Simulation summary

formula  case  theory  remark  result
second intermediate in the aqueous cleavage of the Si-N bond of Si(NH2)3-NHCH3 (a cluster model of SiCN) by water (helped by H3PO4)  3 further explicit waters, etchant at 1 mol/L, associative path; at this point: adduct  ωB97M-V/SMD//B3LYP-D4  -  Wiberg bond order (WBO) of the silicon–nitrogen bond to the leaving group 0.43; IAO atomic charge at the Si centre 1.74 e; leaving-nitrogen IAO charge -0.61 e; Wiberg index of the Si–O bond just formed 0.72
TiN(111) covered by a complete O layer continuing the N sublattice, with H on one third of the O atoms  reaction O-H* + MoO2Cl2 → O-MoO2Cl* + HCl, 0.93 nm² supercell  RPBE//r2SCAN+rVV10  not checked against measurements  reaction energy from the separated reactants to the adsorbed products 0.31 eV; reaction energy including product desorption, relative to the separated reactants 0.39 eV; E$_{des}$ of the gaseous product 0.08 eV